Simulation summary

Compound, Symmetry, System, measured, Method, Result
Cu2BF7, "P-1, triclinic", -, -, "r²SCAN+U+rVV10, with HSE06's ε∞", static εr 4.4
Mn2O3, "R-3, rhombohedral", -, Mn2O3 (phase not stated): density 4.89 g/cm³ (298 K), r²SCAN+U, D_calc 5.11 g/cm³; energy relative to competing phases 29 meV/atom
Pd2Be17, P-6m2, -, -, DFT-r2SCAN, ΔEf -0.11 eV per atom
InGa12AlN14, Pmm2, -, -, DFT-r2SCAN, magnetic moment 0.00 μB/atom
BiSr2Cs2AsO6, "P2_1, monoclinic", -, -, DFT-r2SCAN, computed lowest direct bandgap 3.64 eV
SiO2, "C2/c, monoclinic", temperature: 600, -, "Boltzmann equation in PET-MAD, on a structure that the potential relaxed and DFT didn't", "mean LTC at 600 K (phonon Boltzmann equation, machine-learned force field) 3.18 W/m-K; highest principal lattice thermal conductivity at 600 K from the Peierls–Boltzmann equation with a machine-learned force field 3.84 W/m-K; lowest directional lattice thermal conductivity at 600 K from the Boltzmann transport equation with a machine-learning interatomic potential 2.23 W/m-K; ratio of κL along the most conductive direction to that along the least conductive at 600 K (Boltzmann transport, ML interatomic potential) 1.72; isotopically pure mean κL at 600 K (MLIP, BTE) 3.19 W/m-K; avg. phonon linewidth/frequency (600 K, BTE, ML potential) 4.40 %"
Ni2TeO3F2, "Pnma, orthorhombic", -, -, r²SCAN+U, computed E_gap 3.56 eV
Zn2AlAsSe2, Cmc21, carriers: electrons, -, "full matrix elements in PBEsol, on HSE06's bands", electron mobility calculated with full electron–phonon matrix elements 1000 cm²/Vs
Cu3Rb2Se3, "Cmcm, orthorhombic", -, -, r²SCAN+rVV10, smallest eigenvalue of the plasma frequency tensor 0.07 eV; ratio of the second-largest to the largest principal plasma energy 0.83; α_sol (flat surface) 65 %; visible light transmittance of a film 10 nm thick 96 %; negative of the ratio of the real to the imaginary part of the permittivity at 633 nm 0.00; spectral reflectance at 633 nm 5 %
YZrN2, R-3m, -, -, DFT (LDA), average volume per atom 12.6 Å³ per atom
AuAgI2, "C2/c, monoclinic", -, -, HSEsol, magnetic moment 0.00 μB/atom
ordered Sc0.125Al0.875N, "P3m1, trigonal", -, -, DFT-HSE06, computed E_gap 5.35 eV
Zn3GeAs2Se2, "P-4m2, tetragonal", -, -, r²SCAN+rVV10, shear modulus μ 36 GPa; tensile modulus 92 GPa
Ac2O2S, P-3m1, -, -, DFT-r2SCAN, D_calc 7.77 g/cm³; energy relative to competing phases -117 meV/atom; cohesive energy (E_coh) 6.55 eV per atom
Fe2BiGdO6, "Pmn2_1, orthorhombic", -, -, "HSE06, on the structure from r²SCAN, of the electrons alone, at long wavelengths", HSE06-calculated refractive-index anisotropy Δn 0.022; n (HSE06) 2.457
InO, "I4/mmm, tetragonal", -, -, strained cells' stresses (r²SCAN), longitudinal (P-wave) modulus fed into AMSET 133 GPa
TaSnS2, "P6_3/mmc, hexagonal", -, "density 7.31 g/cm³ (density from cell, neutron powder diffraction)", DFT-r2SCAN, D_calc 7.19 g/cm³; energy relative to competing phases 2 meV/atom; cohesive energy (E_coh) 5.23 eV per atom; DOS at the Fermi level 0.25 per eV per atom
KSnSb, P63mc, temperature: 300, -, "derived from AMSET without the carriers' screening of phonons (r²SCAN's bands fitted to HSE06's, with spin-orbit coupling), and from the phonons' Boltzmann equation (r²SCAN)", "ZT_max (n-type, T = 600 K, κph scaled from 300 K) 1.28"
Sc3Te2Se, R-3m, (01-15) surface, -, DFT-r2SCAN, specific surface energy 0.67 J m-2
RhScO3, "R3c, rhombohedral", -, -, "G₀W₀@r²SCAN, with spin-orbit coupling where it matters, at 300 K", p-type DOS effective mass md* at the G₀W₀ level 11.94 m_e
BeMg3S4, "Pmn2_1, orthorhombic", -, -, DFT-r2SCAN, incompressibility 67 GPa
PtTe, "P6_3mc, hexagonal", spin-orbit: if heavy, -, "the Boltzmann equation for a metal (r²SCAN, scaled by Ziman's formula, with PBEsol's spin-orbit correction)", "electrical resistivity due to phonon scattering at 77 K in the Ziman approximation, using r2SCAN with any correction for spin-orbit interaction 5.94 uOhm cm"
SnSbSe3, "R3m, rhombohedral", -, -, PBEsol with the coupling to phonons, Sommerfeld constant γ 13.76 mJ/(mol K²)
delafossite CuRhO2, R-3m, "temperature: 600, bands: hse06, carriers: holes, doping: 21", -, strained cells' stresses (r²SCAN), longitudinal (P-wave) modulus fed into AMSET 249 GPa